DFT results

At the rev-vdW-DF2 level, sodium trifluorostannate in R-3 shows a formation energy of -2.55 eV per atom.